Calculated properties

Crystal & Method & Shortest Cl-Rh distance (adsorbate Cl, surface Rh) [Å] & Shortest Si-Rh distance (adsorbate Si, surface Rh) [Å] & Maximum Cl–Si bond distance in the adsorbate [Å] \\
\hline
SiCl3 adsorbed on the Rh (111) facet & rev-vdW-DF2 & 2.52 & 2.24 & 2.17 \\